Calculated properties

Al3Mg [Fmmm] by TM => cell volume per atom 17.0 Å³/atom
SnIn2STe2 [P3m1] by HISS => min. optical phonon freq. at Γ (imag. as negative) 31.89 1/cm
TiLaN2 [P4/mmm] by vdW-DF-C09 => heat of formation -1.79 eV atom⁻¹
Na3TeO3F3 [R3] by RS-DDH => calculated electronic band gap 6.95 eV
Al6PdCa [P4/mmm], (001) in-plane biaxial strain of -2.4% by r²SCAN => min. optical phonon freq. at Γ (imag. as negative) 108.4 1/cm
Ga2AlPAs2 [I-4m2] by r²SCAN0 => cell volume per atom 21.6 Å³/atom
ZnCdRb2P2 [P-6m2] by LDA => cell volume per atom 26.3 Å³/atom
AlIn5As6 [P-4m2] by PET-OMat-S (machine-learned potential) => elastic stiffness coefficient c44 36.07 GPa, isotropic Poisson ratio (VRH) 0.271, empirically predicted hardness HV 4.139 GPa, longitudinal wave velocity of the polycrystalline aggregate 4.137 km s⁻¹, polycrystalline shear wave velocity 2.319 km s⁻¹, Debye temperature ΘD from the average sound velocity 251.5 K